Calculated properties

Calculations on C26H12N4S2 (P-1) with r²SCAN+rVV10 shifted to the HSE06 gap yield a direct-transition absorption coefficient α(589 nm) of 42 per μm.
With r²SCAN+rVV10, we obtain for I4/mcm Zr2Si(001) on Pn-3m Ag2O(100) an interfacial dipole of -1.14 eV.